DFT results

compound & space group & method & E$_{form}$ [eV atom⁻¹] \\
\hline
Ni$_2$V$_8$O$_{15}$ & C2/c, No. 15 & r2SCAN+U & -2.29 \\
Zr$_2$FeIr$_2$CuAl$_2$ & P$\bar{4}$m2, No. 115 & r2SCAN & -0.69 \\
Zr$_2$CoN & Cmcm, No. 63 & r2SCAN & -1.05 \\
BaMg$_9$Zn$_3$ & C2/m, No. 12 & r2SCAN & -0.09 \\
CsMg$_4$Mn$_6$O$_{15}$ & Im$\bar{3}$m, No. 229 & r2SCAN+U & -2.34 \\
Zr2TiAs2 & P4/mbm & r2SCAN & -1.08 \\
CsFeIrO6 & P312 & r2SCAN+U & -1.07 \\
Y$_6$AsTe$_3$Se$_2$ & C2/m, No. 12 & r2SCAN+rVV10 & -1.81 \\
Er$_3$Ni$_6$Ga$_2$ & Im$\bar{3}$m, No. 229 & r2SCAN & -0.58 \\
C$_{10}$H$_{16}$ClCuN$_4$S$_2$ & C2/c, No. 15 & r2SCAN+rVV10 & -0.13 \\
Mg$_3$Ta$_2$Al$_{18}$ & Fd$\bar{3}$m, No. 227 & r2SCAN & -0.14 \\
Fe$_4$O$_2$(O$_3$)(AsO$_4$)$_3$(O$_2$)$_2$ & Cmm2, No. 35 & r2SCAN+U & -1.04 \\